Simulation summary

- stack of ZrO2 (monoclinic, (010) orientation) between TiN(001) electrodes with its oxygen content raised by 5.5 atoms/nm², added Cl atom (bonded to 1 Ti at 2.39 Å and 2 Zr at 2.47 to 2.70 Å; 2.1 Å into the monoclinic ZrO2(010) from the electrode's outer plane) at Cl on O's site (2.1 Å into the monoclinic ZrO2(010) from the electrode's outer plane) in a stack: r2SCAN ΔSCF (remark: atoms' shifts narrowly missed their lab check; one small model of the interface; the oxide's binding energies are probably too high) chlorine 2p3/2 photoelectron binding energy E_b below the Fermi level, calibrated to one experimental reference line 199.27 eV
- β-Si3N4(0001) surface with OH and NH densities of 6.0 and 6.0 nm⁻², respectively, reaction O-H* + Ru(tmm)(CO)3 → O-Ru(CO)3(tmm·H)* (Ru(tmm)(CO)3 = tricarbonyl(trimethylenemethane)ruthenium) at a full inhibitor layer of bis(dimethylamino)dimethylsilane (bound by SiMe2(NMe2)2 + H* → SiC4H12N* + C2H7N; 2.0 per nm²), less one molecule per cell,, 10 Pa gas pressure, 1.50 nm² cell: transition-state theory on HSE06-D3(BJ)//r2SCAN+rVV10 (remark: not checked against measurements; the slab has a lower form; with estimated vibrations) Arrhenius activation energy referenced to the adsorbed state at 250 °C 1.42 eV, log10 k_fwd (k_fwd in s⁻¹, adsorbed reactant) at 250 °C -1.3, log10(k_−1/s⁻¹) for the reverse step at 250 °C 2.8, log10 of the forward rate per site in s⁻¹ at 250 °C, ignoring the reverse reaction -8.1
- dissociation of adsorbed CH3C(C)CH3 into adsorbed CH3C(C)CH2 and H on Ir(111): optB88-vdW//rev-vdW-DF2 (remark: the same calculation in rev-vdW-DF2 missed its lab check) E_TS − E_IS, with the adsorbed reactant as initial state 0.85 eV
- glassy SiO2, one CO2 molecule, deepest energy well in a single cell, centered 3.09 Å from the closest atom of the undisturbed matrix, with a closest contact of 3.06 Å between C and O: rev-vdW-DF2 on r2SCAN+rVV10 geometries (remark: not checked against measurements; a learned potential made the glass) solution energy E_sol (gas-phase reference, negative = bound) -0.43 eV
- Be-doped monoclinic Hf0.5Zr0.5O2 (P21/c) with Be on 6.25% of cation sites and charge-compensating vacancies on 3.12% of O sites, fully relaxed, single Hf15Zr15Be2O62 SQS: r2SCAN+rVV10 (remark: not checked against measurements) mean high-frequency relative permittivity 4.55
- fivefold site on the (01-12) surface of GaF3, reaction Ga(acac)* + F* + Sn(acac)2(g) → Ga(acac)2* + SnF(acac)(g) at a top Ga atom (originally bonded to 5 F), 2.01 nm² surface cell: ωB97M-V//r2SCAN+rVV10 (remark: not checked against measurements; a state may be metastable) reaction energy of ligand uptake -0.21 eV
- gas-phase dissociative electron attachment e⁻ + BCl2(OEt) → BCl(OEt)⁻ (as loosely held pieces) + Cl: r2SCAN-D4//ωB97X-D3(BJ) (remark: not checked against measurements) thermodynamic energy threshold E_thr at 0 K 4.22 eV
- second activated complex formed when an aqueous HF2⁻ ion cleaves the indium–oxygen bond of the In2O3 model compound In(OH)F(H2O)-OIn(OH)2(H2O), 3 further explicit waters, etchant at 1 mol/L, a path on which the metal first binds the new group; at this point: In-O breaks: B3LYP-D4/C-PCM In–O(leaving group) distance 2.950 Å, modulus of the imaginary frequency ω_i 109 cm-1